r2SCAN+rVV10 predicts that InGaTe₃ (Cmc2₁, orthorhombic) (+3% strain applied along the [100] axis) has a cell volume per atom of 32 Å3/atom.

GGA-PBEsol predicts that HfPb₂GeO₈ (Immm, orthorhombic) has a cell volume per atom of 13 Å3/atom.

LDA predicts that NaCdIrH₆ (F4̄3m, cubic) has a cell volume per atom of 9 Å3/atom.

PBEsol+D3(BJ) predicts that In₃Ga₂AsSb₄ (R3m, rhombohedral) has a cell volume per atom of 30 Å3/atom.

HSE gives WMoSiGe₃ (Cm, monoclinic) (+1% strain applied along the [100] axis) a cell volume per atom of 15 Å3/atom.

PET-MAD-S 1.6 (machine-learned potential) gives Mg₂Zn₃Se₂Te₃ (R3m, rhombohedral) a cell volume per atom of 28 Å3/atom.

LDA predicts that stannite Cu2CdGeSe4 (I-42m) has a cell volume per atom of 22 Å3/atom.

r2SCAN+SOC gives Mg3PBrI2 (Pm) a cell volume per atom of 33 Å3/atom.